Q: What does PET-MAD-S 1.6 (machine-learned potential) give for tetragonal Nb5 Se4 (space group I4/m)?
A: The formation energy is -0.79 eV per atom.

Q: What does DFT (PBEsol) give for rhombohedral Ca2 Ga2 Sr1 Zn2 (space group R-3m)?
A: The formation energy is -0.36 eV per atom.

Task: estimate the DFT (PBEsol) result for Zr2NbSi2 (space group P4/mbm).
Answer: formation energy -0.93 eV per atom

Q: What does HSE06 hybrid DFT give for trigonal C2 Ga2 Mn1 V3 (space group P3m1) (remark: doubtful)?
A: The formation energy is -0.46 eV per atom.

Task: estimate the DFT-LDA result for orthorhombic Al1 Ba1 In1 Po4 (space group I222).
Answer: formation energy -0.61 eV per atom

Task: estimate the r2SCAN+SOC result for tetragonal Ag1 Hg2 S4 Tl1 (space group I-42m).
Answer: formation energy -0.24 eV per atom

Task: estimate the OFR2 result for monoclinic Mg2 S3 Se2 Te1 Zn4 (space group Cm) (remark: doubtful: it includes the strain energy of another functional's geometry).
Answer: formation energy -0.93 eV per atom

Q: What does HSE06 hybrid DFT give for monoclinic Co1 Pd1 Sb4 (space group P21/c)?
A: The formation energy is -0.22 eV per atom.

Task: estimate the r2SCAN meta-GGA result for tetragonal Al2 Si1 Zr1 (space group I4/mmm).
Answer: formation energy -0.48 eV per atom

Q: What does r2SCAN meta-GGA give for monoclinic Ag1 Co1 Y4 (space group C2/c) (remark: doubtful: it includes the strain energy of another functional's geometry)?
A: The formation energy is -0.14 eV per atom.

Q: What does HSE06 hybrid DFT give for rhombohedral C3 Mo4 (space group R3m) (remark: doubtful: it includes the strain energy of another functional's geometry)?
A: The formation energy is 0.04 eV per atom.

Q: What does rVV10 give for HfPtSe3Te (space group Cm)?
A: The formation energy is -0.69 eV per atom.

Task: estimate the OFR2 result for cubic Mo3 V1 (space group Fm-3m) (remark: doubtful: it includes the strain energy of another functional's geometry).
Answer: formation energy -0.10 eV per atom

Q: What does MACE-MPA-0 (machine-learned potential) give for TeSe2O6 (space group P21/c)?
A: The formation energy is -0.96 eV per atom.

Task: estimate the DFT (PBEsol) result for tetragonal Ta3 W4 (space group I4/mmm).
Answer: formation energy -0.10 eV per atom

Q: What does OFR2 give for monoclinic Sc4 Se3 Te3 (space group C2) (remark: doubtful: it includes the strain energy of another functional's geometry)?
A: The formation energy is -1.52 eV per atom.